First-principles data

## amorphous TiO2 with 4.1 OH/nm², reaction O-H* + HfCl4 → O-HfCl3* + HCl at a full inhibitor layer of 3-hexyne (bound by hexyne + H* → C6H11*; 2.7 per nm²), 1.46 nm² cell
rev-vdW-DF2//r2SCAN+rVV10 results
remark: not checked against measurements; a higher saddle may lie on the way; an unconfirmed saddle; one patch of a glass that a learned potential made
transition-state energy relative to the separated reactants: -0.77 eV
activation energy from the adsorbed state: 0.81 eV
ΔETS = ETS(with inhibitor) − ETS(without inhibitor), best site on each surface: 0.41 eV